Simulation summary

OFR2 run on Ag3CuBr8 (R-3m) finished: reflectance at 589 nm = 32.83 %, refractive index at 589 nm = 1.054, extinction coefficient at 589 nm = 1.435, refractive index at 193 nm = 2.223, extinction coefficient at 193 nm = 0.817